formula  symmetry  system  method  remark  bond angle O-O-Si [degrees]
alpha-quartz SiO2  P3221  interstitial O next to interstitial O, charge -2, C1 symmetry, atom: the other of the defect's two O, with 1 O and 1 Si as neighbours  r2SCAN  further local modes may be missing  104